DFT results

Formula; System; Method; Remark; Result
the reaction MoI2* + H* → MoI* + HI* on Mo(111); -; harmonic transition-state theory on r2SCAN+rVV10//rev-vdW-DF2; "the same calculation in rev-vdW-DF2 missed its lab check on barriers; a much lower path may exist; no saddle was found on the path"; "200 °C forward rate constant per site at unit coverages, log10(k/s⁻¹) -15.7; 300 °C forward rate constant per site at unit coverages, log10(k/s⁻¹) -10.1; 400 °C forward rate constant per site at unit coverages, log10(k/s⁻¹) -6.3; log10 kb (s⁻¹ per site, unit coverages) at 300 °C 12.8"
the reaction SiCl2I* → SiClI* + Cl* on Si-terminated C54-TiSi2(111); -; harmonic transition-state theory on RPBE//rev-vdW-DF2; -; "log₁₀ of the forward rate constant kf (s⁻¹) at 200 °C 10.4; log₁₀ of the forward rate constant kf (s⁻¹) at 300 °C 10.8; log₁₀ of the forward rate constant kf (s⁻¹) at 400 °C 11.1; log10 kb (s⁻¹ per site, unit coverages) at 300 °C 11.5"
reaction Rh(MeCp)(chd)* + O* → Rh(MeCp)* + cyclo[CH(O)CHCH2CH2CHCH]* on Rh(211); chd: 1,3-cyclohexadiene; harmonic transition-state theory on RPBE//rev-vdW-DF2; "the barrier may be too low, as DFT didn't follow the whole path; a lower minimum lies just before the saddle; DFT didn't follow the whole path"; "200 °C forward rate constant per site at unit coverages, log10(k/s⁻¹) -4.3; 300 °C forward rate constant per site at unit coverages, log10(k/s⁻¹) -1.3; 400 °C forward rate constant per site at unit coverages, log10(k/s⁻¹) 0.8"
decomposition of the ZnCl adsorbate to Zn and Cl adatoms on tungsten (110); -; harmonic transition-state theory on RPBE//rev-vdW-DF2; the saddle is mainly another motion than the bond's breaking; "log₁₀ of the forward rate constant kf (s⁻¹) at 200 °C 11.8; log₁₀ of the forward rate constant kf (s⁻¹) at 300 °C 11.8; log₁₀ of the forward rate constant kf (s⁻¹) at 400 °C 11.9; log10 kb (s⁻¹ per site, unit coverages) at 300 °C 8.6"